Crystal, System, Functional, Remark, Oxygen-17 quadrupolar coupling C_Q [MHz], η (EFG)
amorphous InGaZnO4 (cooled at 3 K/ps), "O atom (bonded to 2 In, 1 Ga and 1 Zn; 3.23 Å from the defect) at an O vacancy (charge +2; the missing O was bonded to 3 In; nearest metals In at 2.3 Å, In at 2.6 Å, In at 2.7 Å, Ga at 2.8 Å and Ga at 3.1 Å)", r2SCAN meta-GGA, such values missed their lab check; a learned potential made the glass, 2.77, 0.68